DFT results

| Crystal | Case | Method | Remark | Nuclear quadrupole coupling constant C_Q of ⁶⁷Zn [MHz] |
|---|---|---|---|---|
| amorphous InGaZnO4 (cooled at 270 K/ps) | Zn atom (bonded to 5 O; to 4 O without the defect; 3.70 Å from the defect) at an O vacancy (charge +2; the missing O was bonded to 1 In, 1 Ga and 2 Zn; nearest metals Zn at 1.6 Å, In at 2.3 Å, Zn at 2.3 Å, Ga at 2.7 Å and In at 3.4 Å) | LAK on r²SCAN geometries | such values missed their lab check; a learned potential made the glass | -34.1 |